Calculated properties

GeSi5N8 (Pm), neutral Si vacancy (site 2 of 5), 28-atom cell, from the pure elements
functional: DFT-PBEsol
formation energy: 11.83 eV

SnSeS, (110) film, about 8 Å thick ({100} on the underlying cubic axes)
functional: DFT-PBE
electron affinity: 5.23 eV

VCrPt4 (100) (C2/m, no. 12), 8.4 Å film
functional: DFT-PBE
remark: not the ground state
net magnetic moment: 0.57 μB per atom

ZrSnGeSi3N8 (R3m, no. 160)
functional: DFT-PBEsol
remark: doubtful
static dielectric constant: 26.6

KNaI2 (R-3m)
functional: PW91
remark: doubtful: it includes the strain energy of another functional's geometry
formation energy: -1.65 eV per atom

C49 TiSi2
functional: DFT-PBEsol
density of states within about 0.2 eV of the Fermi level: 0.262 states/eV per atom

MoCo2B4 (Immm), (001) surface, 12.4 Å film
functional: DFT-r2SCAN
surface energy: 2.51 J/m²

β-Ge3N4 (0001), 6.2 Å film
functional: DFT-PBE
electron affinity: 4.82 eV

B2 RuTi (110), 10.9 Å film
functional: DFT-PBEsol
remark: doubtful: it includes the strain energy of another functional's geometry
surface energy: 2.83 J/m²

RbAuS (100) (Cmcm, no. 63), 13.2 Å film
functional: PBEsol+D3(BJ)
electron affinity: 2.48 eV

Pt3Hg (Pm-3m)
functional: DFT-r2SCAN
remark: doubtful
formation energy: 0.05 eV per atom

PtNiSi2 (P4mm, no. 99)
functional: DFT-PBE
volume: 13.4 Å³ per atom

Sm-type Li, Au at a substitutional site (AuLi) (site 1 of 2), 1 in 48
functional: DFT-PBE
density of states within about 0.4 eV of the Fermi level: 0.461 states/eV per atom

MgZnO2 (11-20) (R-3m, no. 166), 4.6 Å film
functional: PBE+D3(BJ)
electron affinity: 4.12 eV

GaAl5N6 (P31m, no. 157)
functional: SevenNet-l3i5 (machine-learned potential)
shear modulus (Hill average): 111.3 GPa
Young's modulus (Hill average): 279.7 GPa
elastic constant C11: 352.0 GPa
elastic constant C12: 132.3 GPa
elastic constant C13: 100.3 GPa
elastic constant C33: 358.2 GPa

InGaAl4As6 (C222, no. 21)
functional: DFT-PBEsol
hole mass (harmonic mean over directions): 0.181 m_e
shear modulus (Hill average): 37.34 GPa
Young's modulus (Hill average): 94.87 GPa
highest zone-centre vibration of the computed cell: 374.1 cm⁻¹
energy of mixing from GaAl2As3 and InAl2As3 in the I-4m2 structure: 0.523 meV/atom
Poisson's ratio (Hill average): 0.270